Computed values

Nb2Mo3, (100) film, about 13 Å thick ({211} on the underlying cubic axes), with Ta for the outermost Mo | DFT (PBE) | work function: 3.80 eV
CuSnO2 (P4mm), sheet, 1 layer | PBEsol+U (remark: doubtful) | work function: 5.39 eV